First-principles data

According to RPBE ΔSCF on r²SCAN+rVV10 geometries, a W atom (in Cl3W; bonded to 3 Cl, and to 4 Ru of the surface) of the adsorbed product of the step WCl4* → WCl3* + Cl* (earlier: WCl5 dissociates at its bond to Cl) on bare Ru(0001) (coverage 0.99 per nm²) (remark: not checked against measurements; the product may have lower forms; less sure for a transition metal in a compound) has a XPS chemical shift of W 4f7/2 vs. W bonded to 6 F in WF6(g) (adsorbate-free surface work function added) of -8.36 eV.